Calculated properties

## hydroxylated Al₂O₃(0001) of the α phase, with 15.3 bridging OH groups per nm², reaction O-H* + As(NMe2)3 → O-As(NMe2)2* + HNMe2 (first ligand exchange), in-plane supercell area of 1.37 nm²
r²SCAN+rVV10 results
length of the new As-O bond in the product: 1.78 Å